Calculated properties

- LaY5Al2O12 (Cm): DFT-PBEsol formation energy -3.53 eV/atom
- TiSnS2Se2 (Pm), atomically thin sheet, 2 ML: PBE+D3(BJ) mean distance to the nearest neighbour 2.505 Å, height between the outermost atoms 8.955 Å, mean spacing of the layers 5.931 Å
- ordered Ge0.25Si0.75 (100) (Fmm2), H-terminated 11.7 Å slab: DFT-PBEsol theoretical band gap 0.73 eV
- PdZnAl4 (I222), (100) biaxial strain, ε∥ = -1.2%: AM05 density of states within about 0.4 eV of the Fermi level 0.349 states/eV per atom
- LiAuTe (Fddd), Mg_Au, sublattice concentration 1/8: r2SCAN+rVV10 (remark: doubtful: it includes the strain energy of another functional's geometry) substitution energy -0.98 eV
- Ni7Ag (Fm-3m): BLYP density of states within about 0.4 eV of the Fermi level 1.473 states/eV per atom, spin polarisation near the Fermi level -62.33 %, largest spin moment on one atom 0.583 μB
- Hf3CN2 (C2/m): DFT-r2SCAN density of states within about 0.4 eV of the Fermi level 0.237 states/eV per atom
- Be2TeSe (P-4m2): PBE+D3(BJ)+SOC energy of mixing from BeTe and BeSe in the F-43m structure 34.94 meV/atom
- ordered In0.5Ga0.5Se (P3m1), Sn_Ga (site 2 of 4), 8.33% Sn doping: PBEsol+D3(BJ) (remark: doubtful) net spin moment of the cell 0.245 μB, largest spin moment on one atom 0.054 μB
- Se (selenium) (P3121), Cu_i (q = 0), 27-atom supercell, referenced to the pure elements: MACE-MPA-0+D3(BJ) (machine-learned potential) (remark: doubtful: it relaxed to a cell whose proportions differ from the given one's by over 8%) formation energy 0.43 eV
- SrAgNiAs2 (I-4m2), Va_Ag (q = 0), 25-atom supercell at +2% equibiaxial strain parallel to (001), pure elements as reservoirs: DFT-PBE (remark: doubtful: it includes the strain energy of another functional's geometry) formation energy -1.31 eV
- Cr5Te5S3 (Cm): SevenNet-l3i5 (machine-learned potential) shear modulus (Hill average) 22.25 GPa, Young's modulus (Hill average) 55.68 GPa, highest zone-centre vibration of the computed cell 327.7 cm⁻¹
- C49 titanium disilicide (001), slab thickness = 5.4 Å: DFT-PBEsol (remark: doubtful: it includes the strain energy of another functional's geometry) surface energy 2.03 J/m2
- Pb3Sn2S5 (010) (C2/m), slab thickness = 5.8 Å: PET-OMat-S (machine-learned potential) surface energy 0.05 J/m2
- ordered In0.5Ga0.5S (R3m), atomically thin sheet, 2 ML: vdW-DF cleavage energy 0.25 J/m2
- NbW2MoS8 (P-6m2), Nb_i (q = 0), 36-atom supercell, referenced to the pure elements: r2SCAN+D3(BJ) formation energy 1.48 eV